Calculated properties

r2SCAN+rVV10 predicts that a free-standing HfO2 slab (parent phase: tetragonal P42/nmc, orientation: (101), cation layers: 5) (orientation given for a 3.6 × 3.6 × 5.2 Å bulk cell, excess oxygen bound as peroxide, 4 O per 45 Å² cell on each surface) (remark: not checked against measurements; it may have no barrier to the lower form; only metastable; the k-mesh can miss a band edge) has an ionisation energy (mean of both faces) of 7.73 eV and an electron affinity (mean of both faces) of 4.14 eV.

HSE06 on r2SCAN+rVV10 geometries gives a freestanding ZrO2 membrane with (100) faces and 6 cation layers, derived from the centrosymmetric Pbcn polymorph (planes indexed using lattice constants 5.0, 5.6, 5.2 Å, surface oxygen replaced by NH, 1 on each face of the 29 Å² cell) (remark: not checked against measurements; the Pbcn crystal isn't quite a minimum; it may have no barrier to the lower form; sensitive to the arrangement of H; only metastable; the k-mesh can miss a band edge) an ionisation energy (mean of both faces) of 6.55 eV, an electron affinity (mean of both faces) of 2.01 eV and a calculated band gap (counting any surface states) of 4.55 eV.

r2SCAN+rVV10 predicts that an isolated slab with 6 metal-atom layers built from bulk ferroelectric Pca21 ZrO2 in the (100) orientation (polar along c, bare 1×2 cell, Hf-doped (1 Hf for Zr per 51 Å² cell), dopants in the innermost layers) (remark: not checked against measurements; the doped film is only metastable; the k-mesh can miss a band edge) has an ionisation energy (mean of both faces) of 7.57 eV, an electron affinity (mean of both faces) of 3.57 eV and a calculated band gap (counting any surface states) of 3.99 eV.